vacuum-separated HfO2 (-101) slab containing 3 cation layers and constructed from the monoclinic structure (space group P21/c), pristine surface
functional: r2SCAN+rVV10
remark: not checked against measurements; the film left that phase as it relaxed, and what it became depends on the search
excess stress per face along the cell's 5.18 Å edge (positive if tensile): -2.88 N/m
excess stress per face perpendicular to the cell's 5.18 Å edge (positive if tensile): 3.04 N/m
magnitude of the shear excess stress per face along the cell's 5.18 Å edge: 0.06 N/m